A 2D form of SnZrSe4 (biaxial strain ε∥ = -2.4%) was studied in DFT (PBEsol), where its ⟨dNN⟩ equals 2.668 angstrom, its thickness between the outermost atoms equals 3.275 angstrom, its minimum first-shell distance around Sn equals 2.677 angstrom and its distance from Sn to its farthest first-shell neighbor equals 2.753 angstrom.

Within DFT (PBEsol), a 2D form of tungsten ditelluride (WTe2) (biaxial strain ε∥ = +3%) is found to have a ⟨dNN⟩ of 2.726 angstrom, a thickness between the outermost atoms of 3.539 angstrom, a minimum first-shell distance around Te of 2.726 angstrom and a distance from Te to its farthest first-shell neighbor of 2.726 angstrom.

Within r2SCAN meta-GGA, CuAu-I ordered In0.5Ga0.5As (+1.6% (001) biaxial strain, out-of-plane dimension fixed) is found to have a ⟨dNN⟩ of 2.546 angstrom, a minimum first-shell distance around In of 2.645 angstrom and a distance from In to its farthest first-shell neighbor of 2.645 angstrom.

tetragonal PZT 50/50 (Pb2ZrTiO6) (I4mm, #107) (+1.5% (001) biaxial strain, out-of-plane dimension fixed) was studied in DFT (PBEsol), where its ⟨dNN⟩ equals 2.061 angstrom, its minimum first-shell distance around Zr equals 1.947 angstrom and its distance from Zr to its farthest first-shell neighbor equals 2.348 angstrom.

Be2NiMgAl2 (Pm) (at 12 GPa) was studied in DFT (PBE) (remark: doubtful: the cells may differ in a second way, such as a distortion that only some of them made, so their differences needn't come from the stated change), where its ⟨dNN⟩ equals 2.244 angstrom and its Mg-site bond length averaged over the 12 nearest neighbours equals 2.676 angstrom.

Within r2SCAN meta-GGA, orthorhombic Nb2TaK3O9 (Amm2, #38) (+4.5% (100) biaxial strain, out-of-plane dimension fixed) is found to have a ⟨dNN⟩ of 2.072 angstrom, a minimum first-shell distance around K of 2.770 angstrom and a distance from K to its farthest first-shell neighbor of 3.193 angstrom.

Cd (Fm-3m) was studied in DFT (PBEsol) (remark: doubtful), where its ⟨dNN⟩ equals 3.083 angstrom, its lattice parameter along the a axis equals 4.360 angstrom and its Cd-site bond length averaged over the 12 nearest neighbours equals 3.083 angstrom.

Within r2SCAN meta-GGA, tetragonal La2Ag2Si3O10 (I4/mmm, #139) (lattice fixed to that of Na2La2Si3O10) is found to have a ⟨dNN⟩ of 1.893 angstrom and an Ag-site bond length averaged over the 5 nearest neighbours of 2.499 angstrom.

Within DFT (PBE), Sc7InN8 (R-3m) (+1.12% shear strain between [0001] and [1-100]) is found to have a ⟨dNN⟩ of 2.253 angstrom, a minimum first-shell distance around In of 2.300 angstrom and a distance from In to its farthest first-shell neighbor of 2.336 angstrom.

PdPtSeTe (Pmm2) (on the lattice of PdPtSTe) was studied in DFT (PBEsol), where its ⟨dNN⟩ equals 2.429 angstrom and its Se-site bond length averaged over the 4 nearest neighbours equals 2.404 angstrom.

Within DFT-LDA, orthorhombic TiPbO4 (Cmmm, #65) (lattice fixed to that of PbGeO4) is found to have a ⟨dNN⟩ of 1.950 angstrom and a Ti-site bond length averaged over the 6 nearest neighbours of 1.943 angstrom.

Within DFT (PBE), hexagonal ordered Nb0.5Ta0.5P (P-6m2, #187) (uniaxial [1-100] strain of -3%, laterally clamped) is found to have a ⟨dNN⟩ of 2.515 angstrom, a minimum first-shell distance around Ta of 2.516 angstrom and a distance from Ta to its farthest first-shell neighbor of 2.527 angstrom.

Within DFT (PBEsol), tetragonal WVO5 (I4mm, #107) (lattice fixed to that of HfWO5) is found to have a ⟨dNN⟩ of 1.904 angstrom and a V-site bond length averaged over the 5 nearest neighbours of 1.944 angstrom.

orthorhombic ScAuH4 (Cmmm, #65) (lattice fixed to that of AuGaH4) was studied in PBE+D3(BJ), where its ⟨dNN⟩ equals 1.904 angstrom and its Sc-site bond length averaged over the 2 nearest neighbours equals 1.993 angstrom.

Within DFT (PBE), rhombohedral Fe3TiO6 (R3, #146) (+2% (0001) biaxial strain, out-of-plane dimension fixed) is found to have a ⟨dNN⟩ of 1.956 angstrom and a distance from Fe to its farthest first-shell neighbor of 2.223 angstrom.

Within DFT (PBEsol), orthorhombic AuPdCoFe (Pmmm, #47) (sheared by +3% between the [001] and [100] axes) is found to have a ⟨dNN⟩ of 2.627 angstrom, a minimum first-shell distance around Co of 2.627 angstrom and a distance from Co to its farthest first-shell neighbor of 2.707 angstrom.

Ba2ZrTiO6 (Pmm2) (+1.5% shear strain between [001] and [100]) was studied in DFT (PBE) (remark: doubtful: the cells may differ in a second way, such as a distortion that only some of them made, so their differences needn't come from the stated change), where its ⟨dNN⟩ equals 2.139 angstrom, its minimum first-shell distance around Ba equals 2.841 angstrom and its distance from Ba to its farthest first-shell neighbor equals 3.113 angstrom.

Within DFT (PBE), a 2D form of TiHf2S3Se3 (lattice fixed to that of Hf2ZrS3Se3) is found to have a ⟨dNN⟩ of 2.556 angstrom, a thickness between the outermost atoms of 3.192 angstrom and a Ti-site bond length averaged over the 6 nearest neighbours of 2.546 angstrom.

rhombohedral ordered AlP0.5Sb0.5 (R3m, #160) (+1% (0001) biaxial strain, out-of-plane dimension fixed) was studied in DFT (PBE), where its ⟨dNN⟩ equals 2.481 angstrom, its minimum first-shell distance around Al equals 2.397 angstrom and its distance from Al to its farthest first-shell neighbor equals 2.688 angstrom.

Within DFT (PBEsol), tetragonal NbBiSr2O6 (P4/mmm, #123) (lattice fixed to that of Sr2InNbO6) is found to have a ⟨dNN⟩ of 2.157 angstrom and a Bi-site bond length averaged over the 6 nearest neighbours of 2.096 angstrom.

Within DFT (PBE), monoclinic NbTiGe2Si2 (C2, #5) (sheared by +2.25% between the [100] and [010] axes) is found to have a ⟨dNN⟩ of 2.596 angstrom, a minimum first-shell distance around Nb of 2.622 angstrom and a distance from Nb to its farthest first-shell neighbor of 2.887 angstrom.

orthorhombic HfSi3O8 (Fmm2, #42) (lattice fixed to that of GeSi3O8) was studied in DFT (PBEsol), where its ⟨dNN⟩ equals 1.606 angstrom and its Hf-site bond length averaged over the 4 nearest neighbours equals 1.888 angstrom.

Within DFT (PBE), hexagonal titanium nitride (TiN) (P-6m2, #187) (lattice fixed to that of WN) is found to have a ⟨dNN⟩ of 2.200 angstrom and a Ti-site bond length averaged over the 6 nearest neighbours of 2.200 angstrom.

Within rVV10, monoclinic PdTiS4 (P2/m, #10) (lattice fixed to that of HfPdS4) is found to have a ⟨dNN⟩ of 2.464 angstrom and a Ti-site bond length averaged over the 6 nearest neighbours of 2.480 angstrom.

Within DFT-LDA, tetragonal Pt2Co3Fe5 (P4/mmm, #123) (lattice fixed to that of Fe5Co3Ni2) is found to have a ⟨dNN⟩ of 2.339 angstrom and a Pt-site bond length averaged over the 14 nearest neighbours of 2.633 angstrom.

trigonal RuZrHfN3 (P-3m1, #164) (lattice fixed to that of HfZrNbN3) was studied in DFT (PBE), where its ⟨dNN⟩ equals 2.208 angstrom and its Ru-site bond length averaged over the 6 nearest neighbours equals 2.179 angstrom.

Within DFT (PBEsol), a 2D form of NbSSe (biaxial strain ε∥ = +1%) is found to have a ⟨dNN⟩ of 2.506 angstrom, a thickness between the outermost atoms of 3.198 angstrom, a minimum first-shell distance around Nb of 2.458 angstrom and a distance from Nb to its farthest first-shell neighbor of 2.603 angstrom.

Within DFT (PBE), GaNaSi2O6 clinopyroxene (uniaxial [100] strain of +2.25%, laterally clamped) is found to have a ⟨dNN⟩ of 1.748 angstrom, a minimum first-shell distance around Na of 2.428 angstrom and a distance from Na to its farthest first-shell neighbor of 2.462 angstrom.

Within DFT (PBE), a sheet of WSeTe is found to have a ⟨dNN⟩ of 2.617 angstrom, a thickness between the outermost atoms of 3.496 angstrom, a lattice parameter along the a axis of 3.432 angstrom and a W-site bond length averaged over the 6 nearest neighbours of 2.644 angstrom.

Within r2SCAN meta-GGA, Y2SnSiO7 (Cm) (on the lattice of Y2GeSiO7) is found to have a ⟨dNN⟩ of 1.830 angstrom and a Sn-site bond length averaged over the 4 nearest neighbours of 1.934 angstrom.

Within rev-vdW-DF2, trigonal GeBi2Ga2Te7 (P-3m1, #164) (lattice fixed to that of GeBi2Sb2Te7) is found to have a ⟨dNN⟩ of 2.987 angstrom and a Ga-site bond length averaged over the 6 nearest neighbours of 2.999 angstrom.

Within DFT (PBEsol), tetragonal AsGa2AlP4 (P-4m2, #115) (lattice fixed to that of InGa2AlP4) is found to have a ⟨dNN⟩ of 2.389 angstrom and an As-site bond length averaged over the 4 nearest neighbours of 2.503 angstrom.